DFT results

Q: What does r2SCAN+rVV10 give for B2H6 on an isolated monolayer of WSe2 (undissociated, 0.66 molecules/nm²) (remark: not checked against measurements)?
A: The adsorption energy (negative if bound) is -0.22 eV.

Task: estimate the B3LYP-D4/C-PCM result for the AlN cluster model AlCl2(H2O)-NHAl(OH)2(H2O) in the intermediate state of its Al–N bond-breaking reaction with HF in water (3 further explicit waters, etchant at 1 mol/L, a path on which the metal first binds the new group; at this point: with the bond whole and a new group other than water on the metal).
Answer: Al-N distance (bond to the leaving group) 1.978 Å, Al-F distance (new bond) 1.778 Å and angle between the new bond and the bond to the leaving group 93 degrees

Task: estimate the PBEsol ΔSCF on r2SCAN+rVV10 geometries result for a surface O atom (bonded to 3 Al, and to Si of the adsorbate; 0.2 Å below the adsorbate-free surface's top heavy atom) beside the adsorbed product of the step SiCl3* → SiCl2* + Cl* (earlier: Si2Cl6 dissociates at its bond to SiCl3; SiCl3 = trichlorosilyl) on clean α-Al2O3(0001) (surface concentration Γ = 0.73 nm⁻²) (remark: its lab check passed, but had no case like this; the product may have lower forms).
Answer: core-level O 1s binding energy (from the vacuum level of the adsorbate-free surface, calibrated to one measured line) 537.58 eV and core-level O 1s binding-energy shift (relative to the substrate's own line) 2.12 eV

Q: What does rev-vdW-DF2 give for an ordered monolayer of the thiol C11H25NS (R-SH → RS* + ½ H2, R = 11-aminoundecyl) on adsorbate-free Al(111) surface (areal density 4.15 nm⁻², 2-molecule supercell)?
A: The number of gauche bonds in the tails is 0 per cell, the mean number of bonds to the surface is 2 per molecule and the mean bond length from the molecule's S to the surface's Al is 2.46 Å.

Q: What does PBEsol on HSE06 geometries give for substitutional magnesium on the hafnium site neighboring substitutional tantalum on the hafnium site in ordered Hf0.5Zr0.5O2 [Pc] (polar orthorhombic phase, Hf and Zr in alternate (001) planes, charge -2, spin 1/2, about C1 symmetry, nucleus: Mg with 6 O at 2.07 to 2.30 Å, part of the defect, 3.59 Å from the atom with the most spin) (remark: the sign means little, as η is near 1)?
A: The quadrupole coupling eQVzz/h of ²⁵Mg is -4.79 MHz.

Task: estimate the ωB97M-V//ωB97X-D3(BJ) result for the gas-phase oxidative addition WCp2 + Cl2 → WCp2Cl2 (remark: this method missed its lab check on activation energies; spin-contaminated; strong spin-orbit coupling is left out).
Answer: activation enthalpy at 298 K (from separated reactants, singlet path) 7.8 kJ/mol

Task: estimate the rev-vdW-DF2 result for a bilayer of GaSe-type GaInS2 (S-In-Ga-S from the bottom) on SnSe2 midway between AbC AccA and AbC BaaB stacking (stacking written from the bottom layer up, anion sites capitalized, lattice mismatch fully accommodated by strain) (remark: not checked against measurements; sensitive to the choice of valence shells).
Answer: energy relative to AbC AccA stacking 17.01 meV per unit cell and interlayer spacing between the facing atomic planes 3.150 Å

Task: estimate the r2SCAN-D4//ωB97X-D3(BJ) result for the gas-phase abstraction Cu(hfac)(vtms) + H → Cu(Si(CH2)(CH3)2(CHCH2))(hfac) + H2 (hfac: hexafluoroacetylacetonate, vtms: vinyltrimethylsilane, SiC5H12) (remark: the same calculation in ωB97M-V missed its lab check on transition metals' reaction enthalpies).
Answer: reaction enthalpy at 298 K -16.1 kJ/mol